Computed values

Crystal & Symmetry & Case & Method & Remark & Result \\
\hline
ordered CrP$_{0.5}$As$_{0.5}$ & Pmn2$_{1}$ & (1 0 0) slab, thickness t = 6.2 Å & PW91 & doubtful & density of states within about 0.2 eV of the Fermi energy 1.131 states/eV per atom \\
TaWMoS6 & Cm & sheet, 1 layer & r2SCAN+D3(BJ) & - & ΔH$_{f}$ -1.02 eV per atom \\
LiCrO$_{2}$ & C2/m & neutral missing Li atom (VLi), 32-atom simulation cell, with respect to the elemental phases & PBE & - & E$_{form}$ 2.73 eV \\
ordered Ge$_{0.625}$Si$_{0.375}$ & P3m1 & - & PBE & - & theoretical maximum bandgap in the neighbourhood of the Fermi energy 0.302 eV; theoretical gap between the highest occupied and lowest unoccupied levels 0.302 eV \\